Computed values

According to B3LYP-D4/C-PCM with no outer waters, aqueous [MoO2(C9H6NO)(OH)(H2O)] (distorted octahedral, singlet, ligand bound by 1 phenolic O and 1 ring N; ligand, in any protonation state: 8-hydroxyquinolinate) has a bond length from Mo to the ligand's phenolic O of 2.001 Å, a Mo–N(ring) bond length of 2.327 angstrom, a shortest bond length from Mo to oxo of 1.704 Å, a longest bond length from Mo to oxo of 1.716 Å, a bond length R(Mo–OH) of 1.915 angstrom and a Mo–O distance to the aqua ligand of 2.421 angstrom.
At the B3LYP-D4/C-PCM with no outer waters level, aqueous [MoO3(C6H5O)(OH)]²⁻ (trigonal bipyramidal, singlet, ligand bound by 1 phenolic O; ligand, in any protonation state: phenolate) shows a bond length from Mo to the ligand's phenolic O of 2.114 Å, a Mo–O bond length for the oxo ligand of 1.761 angstrom and a bond length R(Mo–OH) of 2.021 angstrom.